cubic CdF2; PBE; TO phonon wavenumber at the Brillouin zone centre: 193 cm⁻¹ [experiment: zone-centre TO phonon = 209 cm⁻¹ (fluorite, 298 K)]
GdFeO3 [Pnma]; HSEsol (remark: the highest polar mode's); TO phonon wavenumber at the Brillouin zone centre: 557 cm⁻¹